We ran CHGNet 0.3.0 (machine-learned potential) on Zr3CN2 (Immm) (under uniaxial strain of -1% in the [001] direction) and found that its elastic strain energy is 0.656 meV atom⁻¹ and its longitudinal stress in uniaxial tension (+) or compression (−) is -1.790 GPa.